Computed values

| Crystal | Space group | Theory | Result | experiment |
|---|---|---|---|---|
| LiBiTe2 | Pmn2_1 | r²SCAN+D4 | ρ_calc 5.94 g/cm^3 | - |
| Cu4TiTe4 | P-43m | r²SCAN+rVV10 | ρ_calc 6.40 g/cm^3; ΔE vs. competing phases 30 meV/atom; cohesive energy 3.81 eV per atom | - |
| CsNbWO6 | P4_1 | BEEF-vdW | ρ_calc 5.66 g/cm^3 | - |
| YCuS2 | P3m1 | r2SCAN | ρ_calc 4.44 g/cm^3; cohesive energy 5.08 eV per atom | - |
| ScCrS3 | C2 | r2SCAN | ρ_calc 3.34 g/cm^3; cohesive energy 4.82 eV per atom | - |
| Na2H(OH) | P2_1/m | r²SCAN+rVV10 | ρ_calc 1.85 g/cm^3; ΔE vs. competing phases 27 meV/atom; cohesive energy 2.93 eV per atom | - |
| KSnO2F | Pmma | r2SCAN | ρ_calc 5.04 g/cm^3; cohesive energy 4.29 eV per atom | - |
| AcZrO2N | Pnma | r²SCAN+rVV10 | ρ_calc 8.31 g/cm^3; cohesive energy 7.16 eV per atom | - |
| AlBS3 | P-31m | r²SCAN+D4 | ρ_calc 2.52 g/cm^3; ΔE vs. competing phases 79 meV/atom | - |
| CsMo2SbO8 | Pcc2 | r2SCAN | ρ_calc 4.60 g/cm^3; ΔE vs. competing phases 10 meV/atom; cohesive energy 5.13 eV per atom | - |
| Al4Sb2O9 | P-3 | r2SCAN | ρ_calc 4.32 g/cm^3; ΔE vs. competing phases 18 meV/atom; cohesive energy 5.67 eV per atom | - |
| La3GaN | Pm-3m | r²SCAN+rVV10 | ρ_calc 6.45 g/cm^3; ΔE vs. competing phases -35 meV/atom; cohesive energy 5.08 eV per atom; D(E_F) 0.44 per eV per atom | - |
| BaPd3As4 | P6/mmm | r2SCAN | ρ_calc 6.24 g/cm^3; cohesive energy 3.70 eV per atom; D(E_F) 0.239 per eV per atom | - |
| Sr2CuCoO5 | I4mm | r2SCAN | ρ_calc 5.50 g/cm^3; ΔE vs. competing phases 148 meV/atom; cohesive energy 4.78 eV per atom; D(E_F) 0.15 per eV per atom | - |
| ZrSCl | Pmmn | PBEsol | ρ_calc 3.86 g/cm^3; D(E_F) 0.38 per eV per atom | - |
| GaAlCl4 | P4/nbm | r²SCAN+D4 | ρ_calc 2.48 g/cm^3 | - |
| sodium tellurite | P2_1/c | r²SCAN+rVV10 | ρ_calc 4.36 g/cm^3; cohesive energy 3.88 eV per atom | - |
| half-Heusler LiAuSb | - | r2SCAN | ρ_calc 8.52 g/cm^3; ΔE vs. competing phases -90 meV/atom; D(E_F) 0.38 per eV per atom | - |
| CaGe3 | Cmcm | LDA | ρ_calc 5.22 g/cm^3; D(E_F) 0.37 per eV per atom | - |
| La2YS | I4/mmm | r2SCAN | ρ_calc 5.27 g/cm^3; cohesive energy 4.77 eV per atom | - |
| ThBe2H2 | P-3m1 | r2SCAN | ρ_calc 7.37 g/cm^3; cohesive energy 3.97 eV per atom; D(E_F) 0.088 per eV per atom | - |
| Tl3SbSe3 | P2_13 | r²SCAN+rVV10 | ρ_calc 7.65 g/cm^3; ΔE vs. competing phases -12 meV/atom; cohesive energy 2.99 eV per atom | - |
| LaLuAl2O6 | Pmn2_1 | r2SCAN | ρ_calc 7.34 g/cm^3; cohesive energy 6.82 eV per atom | - |
| Th2PaPt4 | I-42d | r2SCAN | ρ_calc 15.21 g/cm^3; ΔE vs. competing phases 63 meV/atom; cohesive energy 7.03 eV per atom; D(E_F) 1.01 per eV per atom | - |
| CsGaH3 | R-3m | r2SCAN | ρ_calc 2.99 g/cm^3; ΔE vs. competing phases 14 meV/atom; cohesive energy 2.39 eV per atom | - |
| ZrZnGa2 | P4/mmm | PBEsol | ρ_calc 7.59 g/cm^3; D(E_F) 0.24 per eV per atom | - |
| RbKCu4Si2 | P3m1 | r2SCAN | ρ_calc 3.84 g/cm^3; ΔE vs. competing phases 90 meV/atom; cohesive energy 3.31 eV per atom; D(E_F) 0.45 per eV per atom | - |
| PtGeTe | Pca2_1 | r²SCAN+rVV10 | ρ_calc 10.61 g/cm^3; ΔE vs. competing phases 9 meV/atom; cohesive energy 4.73 eV per atom | - |
| NaTl2GaF6 | P2_1 | r2SCAN | ρ_calc 6.39 g/cm^3; ΔE vs. competing phases 61 meV/atom; cohesive energy 3.89 eV per atom | - |
| Li2Cu2CoO5 | C2/m | PBEsol | ρ_calc 5.33 g/cm^3; D(E_F) 0.34 per eV per atom | - |
| KPbBiF8 | I-4 | r2SCAN | ρ_calc 5.73 g/cm^3; cohesive energy 3.59 eV per atom | - |
| tantalum monohydride | P4/nmm | PBEsol | ρ_calc 15.02 g/cm^3; D(E_F) 0.19 per eV per atom | TaH (phase not stated): density = 15.1 g/cm³ (298 K) |